Calculated properties

| crystal | symmetry | case | method | remark | result |
|---|---|---|---|---|---|
| clean W(110) | - | surface W atom (bonded to 10 W, and to 2 C of the adsorbate; level with the adsorbate-free surface's top heavy atom; one of 2 alike) beside intact adsorbed RuCp2, coverage = 0.88/nm2 | r2SCAN+rVV10 | partly dissociated, with a bond stretched by over 18% | minimum bond distance r_min(W–W) 2.69 Å; longest W-W bond distance 3.19 Å; d_min(W_surf–C_ads) 2.24 Å; d_max(W–C) to the adsorbate 2.36 Å |
| O₂ adsorbed on Ru(101̄5) precovered with 2,3-dimethylbutadiene at 1.2 molecules per nm² | - | 1.69 nm² cell, dmbd: 2,3-dimethylbutadiene | RPBE//rev-vdW-DF2 | the same calculation in rev-vdW-DF2 missed its lab check on clean surfaces; an adsorbed state may be short-lived; it may split as it lands | adsorption energy, with more negative values meaning stronger binding -2.26 eV |
| an As dangling bond (backed by one As, one Ga and one In) near the interface of Al2O3 on As-terminated In0.5Ga0.5As(001) | - | 1.4 Å into the In0.5Ga0.5As from interface 2, the lower As-terminated (001) face of In0.5Ga0.5As against Al2O3, total charge 0, reaction: As-H + H′2 → As-H′ + HH′ | RPBE | one path at one site in one model; an end point may not be fully relaxed; more than one step, with one saddle converged; not checked against measurements | ETS − [E(neutral passivated site) + E(H₂, gas)] 1.11 eV |
| HF-mediated Si–Ge bond scission in the SiGe model cluster Si(GeH₃)(OH)₂-GeH₃ in water | - | 6 additional explicit H₂O, etchant at 1 mol L⁻¹, associative reaction path | ωB97M-V/SMD//B3LYP-D4 | this method missed its lab check; ωB97M-V's barriers for Ge and SiGe are far above those from measured etch rates | contribution of the gas-phase electronic energy to Δ‡G at T = 25 °C -41.3 kJ/mol; solvation contribution to the Gibbs free energy of activation (implicit solvent, 25 °C) 21.4 kJ/mol; contribution of the zero-point energy change to the free energy of activation at 25 °C 14.1 kJ/mol; finite-temperature enthalpy correction to the Gibbs free energy barrier (without ZPVE) at 25 °C -3.5 kJ/mol; -TΔS term in the Gibbs free energy barrier at 25 °C 63.8 kJ/mol |
| a single W adatom on one layer of pseudomorphic Rh on Cu(111) | - | - | r2SCAN+rVV10 | not checked against measurements; the program warned about an electronic state; the slab's magnetism may be an artefact; the added element's arrangement is assumed | surface migration energy by the hopping mechanism, easiest direction 0.254 eV; adatom–substrate atom exchange barrier 0.597 eV |
| rutile SnO2 | P42/mnm | Re on Sn's site, in its lowest form at each charge | HSE | not checked against measurements | (+/2+) charge transition level above the VBM 1.79 eV; pressure coefficient of the (+2/+1) transition level relative to the valence band maximum 4 meV/GPa; pressure derivative of the (+2/+1) level depth below the conduction-band minimum 51 meV/GPa |
| decomposition of MoO₂Br₂* to MoO₂Br* + Br* over silicon-terminated Mo₃Si(110) with preadsorbed oxygen (11.8 atoms/nm²) | - | 1.35 nm² surface supercell | rev-vdW-DF2 | this method missed its lab check on clean surfaces' barriers; the layer has a lower arrangement that the search missed; the saddle has no imaginary mode on a rigid slab; the surface itself rearranges; the layer rearranges into a higher form than its reference, and a lower one may exist; any barrier to entering the layer is left out | transition-state energy referenced to the vapor-phase reactant -1.81 eV |
| sinoite (disilicon dinitride oxide) | - | substitutional Ge on the Si site, spin magnetic moments of 1 and 0 μB in charge states -1 and -2, respectively | DD-r2SCAN | one charge is never the lowest (negative U); it has rearranged away from the named sites; the same atoms are lower as another defect; such values missed their lab check | Franck–Condon shift dFC in charge state -1, from the geometry of charge state -2 2.32 eV; Franck–Condon shift dFC in charge state -2, from the geometry of charge state -1 2.21 eV |
| reaction Ti(N(CH3)2)2Cl2* + H* → Ti(N(CH3)2)Cl2* + HN(CH3)2* on Si/Ti-terminated Ti5Si3(0001) | - | - | rev-vdW-DF2 | this method puts whole depositions too far uphill; the program warned about an electronic state | surface reaction energy ΔE, each adsorbate in its own cell 0.63 eV |
| SiO₂(101) (α-cristobalite, 4.9 NH₂/nm²) | - | gain peak (mostly the symmetric N-H stretch of weakly hydrogen-bonded NH2 bonded to Hf and Si) in the infrared difference spectrum (after less before, reacting groups only, field normal to the surface, 20 cm-1 line width) of the step N-H* + HfCl4 → N-HfCl3* + HCl, 1.6 nm² supercell | r2SCAN+rVV10 | such values missed their lab check in r2SCAN+rVV10; one of several forms of this termination; the product may have lower forms | harmonic vibrational frequency 3372 cm^-1 |
| non-crystalline Ga₂O₃ | - | Ga atom (with a share of the trapped electrons; neighbours O at 1.81, 1.92 and 1.95 Å; nearest metal Ga at 2.45 Å; 4.79 Å from the defect) at interstitial H (charge -1; as a hydroxyl; nearest metals Ga at 2.4 Å, Ga at 2.5 Å, Ga at 2.7 Å, Ga at 2.9 Å and Ga at 3.2 Å) | LAK ΔSCF on r2SCAN geometries | not checked against measurements; a learned potential made the glass; metals trap two of the electrons; includes a lasting rearrangement of the glass; without the cell's charged background, about 0.2 eV higher per unit of positive charge | ΔBE(Ga 2p) relative to the Ga mean in the defect-free film -0.94 eV |
| amorphous multicomponent oxide with In, Ga and Zn cations in a mole ratio of 3:2:1 | - | O atom (bonded to 1 In, 1 Ga and 1 Zn; 2.75 Å from the defect) at an O vacancy holding one H (charge +1; as H on metal; the missing O was bonded to 2 In, 1 Ga and 1 Zn; nearest metals In at 2.0 Å, In at 2.1 Å, Ga at 2.7 Å, Zn at 2.9 Å and Zn at 3.0 Å) | HSE06 on r2SCAN geometries | such values missed their lab check; a learned potential made the glass | ¹⁷O quadrupole coupling constant (C_Q) 4.83 MHz |
| O vacancy with 2 of its neighboring O swapped for 2 N, near the a-HfO₂/a-In₂O₃ interface | - | a-HfO₂ side of interface 1, d = 1.0 Å | r²SCAN | one site in one model; a metastable level in HSE06; involves a charge at which two N have bonded as N2 or its anion; a nearby site is lower; a lower state of another sort isn't counted; the defect moves or rebonds away from this site; includes a wider rearrangement of the stack; the same calculation in HSE06 missed its lab check | (+4/+3) charge transition level above the VBM of amorphous In₂O₃ 0.75 eV |
| zircon-type hafnium orthosilicate | - | Al–H complex (Al_{Si}–Hᵢ), lowest-energy configuration for each charge state | HSEsol | not checked against measurements | algebraically smallest eigenvalue of Pij, the elastic dipole tensor, in the 0 charge state (positive if the crystal expands) 4.0 eV; intermediate eigenvalue of the elastic dipole tensor in charge state 0 (positive for lattice expansion) 9.1 eV; largest eigenvalue of the defect force-dipole tensor at charge 0 (positive when the defect expands the lattice) 12.8 eV |
| clean Ir(111) | - | band of the bend of CH bonded to two C, Ir and Ru (mixed with the C-C stretch of CH bonded to two C and Ru; wag of CH2 bonded to C and Ir; the highest in wavenumber of 3 such; one mode per cell) at the reacting site after the step Ru(EtCp)2 → C14H17Ru* + H* (Ru(EtCp)2 dissociates at a C-H bond of an ethyl's CH3), 1.0 nm² supercell | GGA-PBEsol | not checked against measurements; the product may have lower forms | IR intensity per cell with the field normal to the surface 0.5 km/mol |
| CH₃ adsorbed on the Al(CH₃)-precovered (5.9 nm⁻²), Al/Rh-terminated RhAl(110) surface | - | 1.01 nm² surface supercell | rev-vdW-DF2 | the layer rearranges into a higher form than its reference, and a lower one may exist | adsorbate net charge from Bader charge analysis -0.27 e; adsorption-induced work function change -0.02 eV; harmonic ν_max of the adsorbate 3037 cm^-1 |